Formula; Space group; System; Functional; Remark; Result; measured
monoclinic PdNb₂O₆; C2/m; with the lattice vectors of CuNb₂O₆; r²SCAN; doubtful: a missing or small moment may come from starting with too little spin, or none; computed minimum direct band gap 0.462 eV; -
monoclinic Mg₂HfZrN₄; P2/m; -; HSE; -; "computed minimum direct band gap 2.123 eV; harmonic mean of the directional hole effective masses 0.464 m0; Hill-averaged shear modulus GH 138.9 GPa; E_Hill 337.1 GPa; isotropic Poisson ratio (VRH) 0.213; polycrystalline longitudinal elastic wave velocity vl 7.440 km s⁻¹"; -
orthorhombic Ba₆HfSn₃O₁₄; Amm2; -; MACE-MPA-0+D3(BJ) (machine-learned potential); -; "Hill-averaged shear modulus GH 65.16 GPa; E_Hill 165.7 GPa; isotropic Poisson ratio (VRH) 0.272; polycrystalline longitudinal elastic wave velocity vl 5.466 km s⁻¹; vt (polycrystal) 3.061 km s⁻¹; θD^el 404.7 K"; -
tetragonal LaRu₂In₂B; P4/mmm; -; r²SCAN; -; average volume per atom 18.8 A^3/atom; -
SrCu2GeSe4; I-42m; -; SevenNet-l3i5 (machine-learned potential); -; lowest optical phonon frequency at Γ (imaginary shown as negative) 29.55 cm-1; -
tetragonal LiZrCoSi; P4/nmm; -; HSE; -; computed E_gap 0.00 eV; -
tetragonal GaCu₂Ag; P4/mmm; with the lattice vectors of AuCu₂Ag; r²SCAN; -; "density of electronic states g(E) within roughly 0.2 eV on either side of the Fermi level 0.290 states/eV per atom; ⟨vF⟩ 10.96 10⁵ m/s; Hill-averaged shear modulus GH 24.43 GPa; E_Hill 67.66 GPa; elastic stiffness constant C11 135.0 GPa; elastic stiffness constant C12 63.00 GPa"; -
Nb2C; P-3m1; +2% biaxial strain in the (11-20) plane, other dimensions held; GGA-PBEsol; -; computed E_gap 0.00 eV; unstrained NbC0.5 (alloy, orthorhombic): band gap 0 eV (a metal, no gap)